Simulation summary

O-vacancy defect near the interface of an amorphous Al$_{2}$O$_{3}$ film on amorphous In$_{3}$GaZn$_{2}$O$_{8}$, within a-Al$_{2}$O$_{3}$, 0.4 Å beyond interface 1, first shell of 3 Al
functional: r2SCAN meta-GGA
remark: one site in one model; one charge is only metastable; not converged with the cell's size; a lower structure may be missing; the same calculation in HSE06 missed its lab check
transition level above valence band of amorphous In3GaZn2O8 (+2/0): 3.06 eV

In-vacancy defect near the interface of an amorphous HfO$_{2}$ film on amorphous In$_{3}$GaZn$_{2}$O$_{8}$, a-In$_{3}$GaZn$_{2}$O$_{8}$ side of interface 1, d = 3.2 Å
functional: TASK
remark: one site in one model; the glass itself may hold the carrier; the same calculation in HSE06 missed its lab check
transition level above valence band of amorphous In3GaZn2O8 (-1/-3): 0.69 eV